First-principles data

Crystal; Space group; Theory; Remark; Result
Σ9 (221)[1-10] symmetric tilt grain boundary in CsCl-type IrAl; -; r²SCAN; -; "nearest-neighbor Al-Al distance (shortest) 2.81 Å; smallest distance between an aluminum atom and any iridium atom 2.40 Å; nearest-neighbor Ir-Ir distance (shortest) 2.69 Å"
Σ13 (510)[001] symmetric tilt grain boundary in CsCl-type RhAl; -; r²SCAN; -; "nearest-neighbor Al-Al distance (shortest) 2.60 Å; smallest distance between an aluminum atom and any rhodium atom 2.45 Å; nearest-neighbor Rh-Rh distance (shortest) 2.59 Å"
the Σ25 (534)[11-2] symmetric tilt grain boundary in CsCl-type RuAl; -; r²SCAN; -; "nearest-neighbor Al-Al distance (shortest) 2.49 Å; smallest distance between an aluminum atom and any ruthenium atom 2.37 Å; nearest-neighbor Ru-Ru distance (shortest) 2.42 Å"
the Σ21 (541)[-111] symmetric tilt grain boundary in fcc Al; -; r²SCAN; -; nearest-neighbor Al-Al distance (shortest) 2.58 Å
tetragonal Zr₃Al₂; P4₂/mnm, #136; rev-vdW-DF2; -; "nearest-neighbor Al-Al distance 2.615 Å; closest Al-Zr contact 2.780 Å; nearest-neighbor Zr-Zr distance 3.257 Å"
the (101)[010] symmetric tilt grain boundary in θ-CuAl2; -; r²SCAN; a lower structure may exist; "nearest-neighbor Al-Al distance 2.66 Å; Al-Cu distance of closest approach 2.38 Å; nearest-neighbor Cu-Cu distance 2.40 Å"
Σ27 (115)[1-10] symmetric tilt grain boundary in CsCl-type NiAl; -; r²SCAN; -; "nearest-neighbor Al-Al distance (shortest) 2.59 Å; smallest distance between an aluminum atom and any nickel atom 2.29 Å; nearest-neighbor Ni-Ni distance (shortest) 2.44 Å"